DFT results

When Mn2BiTe (space group P-6m2) is calculated with DFT (PBEsol), the density of states within about 0.4 eV of the Fermi energy is 0.791 states/eV per atom, the near-E_F spin polarization is -44.55 % and the largest on-site spin moment is 3.478 Bohr magnetons.
We ran PET-OMat-S (machine-learned potential) on the (110) surface of FePd3Cu (space group No. 63) (7.6 Å slab) and found that its surface formation energy is 1.76 J m⁻².
When O substituting for N in Ti2N (space group P-3m1) (1 in 9) is calculated with SevenNet-l3i5 (machine-learned potential), the substitution energy is -1.08 eV.
When tetragonal CaTiO3 (space group No. 140) is calculated with mBEEF (remark: doubtful), the average electron effective mass is 0.85 m_0.
We ran SG4 on a (001) film of AuBi (about 12 Å thick, with Ag for the outermost Au) and found that its E_vac − E_F is 4.24 eV.
We ran PET-OMat-S (machine-learned potential) on a neutral Cr monovacancy in Cr2Ir9Ni (space group No. 123) (pure-element reservoirs, 48-atom supercell) and found that its defect formation enthalpy ΔH_f is 2.71 eV.
We ran hybrid DFT (HSE06) on Cd on the Zn site in wurtzstannite Cu2ZnSnS4 (1-in-4 replacement) (remark: doubtful: it includes the strain energy of another functional's geometry) and found that its substitution energy is 0.43 eV.
When BaSrCa2Zn4Sn4 (space group C2/m) is calculated with DFT (r2SCAN) (remark: doubtful: it relaxed to a cell whose proportions differ from the given one's by over 8%), the cell volume per atom is 27.3 Å^3/atom.
We ran DFT (PBEsol) on Ta on the Sc site in ScCo3B2 (space group No. 191) (1-in-6 replacement) and found that its substitution energy is 0.69 eV.
When PuGe3 (space group No. 221) is calculated with DFT (r2SCAN) (remark: not the ground state), the density of states within about 0.2 eV of the Fermi energy is 0.830 states/eV per atom, the Fermi-surface average of v_F is 3.691 10⁵ m/s, the near-E_F spin polarization is 37.01 % and the largest on-site spin moment is 4.909 Bohr magnetons.
We ran DFT (PBEsol) on NaAgF2 (space group No. 194) and found that its energy at which optical absorption first reaches 10 per micrometre is 4.007 eV, its optical reflectance for 589 nm light is 8.393 %, its real refractive index (589 nm) is 1.815, its extinction coefficient at 589 nm is 0.036, its real refractive index (193 nm) is 1.592 and its extinction coefficient at 193 nm is 0.764.
When the (001) surface of KGeTe3 (space group No. 2) (19.6 Å slab) is calculated with hybrid DFT (HSE06), the surface formation energy is 0.27 J m⁻².